Simulation summary

[r2SCAN] Mo(110)/Cu(111) (bcc/fcc) contact with an interlayer of 28.4 O atoms per nm², listed from the bottom up, matched at 11:14 surface cells, strained by up to 1.7%, each crystal's close-packed rows turned from the last one's by 4° (remark: an idealized interface): mean Bader charge of the interlayer's O atoms = -1.09 e, shortest O-Cu distance = 1.97 Å, shortest O-Mo distance = 1.72 Å
[r2SCAN] W(110)/Cu(111) (bcc/fcc) contact with an interlayer of 3 O atoms per nm², listed from the bottom up, matched at 14:18 surface cells, strained by up to 1.3%, each crystal's close-packed rows turned from the last one's by 6° (remark: an idealized interface): mean Bader charge of the interlayer's O atoms = -1.18 e, shortest O-Cu distance = 1.96 Å, shortest O-W distance = 1.97 Å